HSE06 with spin–orbit coupling run on Sr3Ga3SbSi2O14 [P321], holes (remark: The holes are so heavy that they may hop rather than move in bands, which the calculation assumes) finished: Seebeck coefficient α for a doping density of 1e+18/cm³ at 300 K = 786 μV/K, Seebeck coefficient α for a doping density of 1e+19/cm³ at 300 K = 587 μV/K, Seebeck coefficient α for a doping density of 1e+20/cm³ at 300 K = 389 μV/K, Seebeck coefficient α for a doping density of 1e+21/cm³ at 300 K = 193 μV/K
r2SCAN with spin–orbit coupling run on palmierite-type Sr₃V₂O₈, conduction electrons finished: Seebeck coefficient α for a doping density of 1e+18/cm³ at 300 K = -694 μV/K, Seebeck coefficient α for a doping density of 1e+19/cm³ at 300 K = -496 μV/K, Seebeck coefficient α for a doping density of 1e+20/cm³ at 300 K = -300 μV/K, Seebeck coefficient α for a doping density of 1e+21/cm³ at 300 K = -120 μV/K